DFT results

Cu2BaSiSe2Te2 (space group C2)
functional: PET-MAD-S 1.6 (machine-learned potential)
frequency of the lowest Γ-point optical mode (negative values denote imaginary frequencies): 27.70 cm⁻¹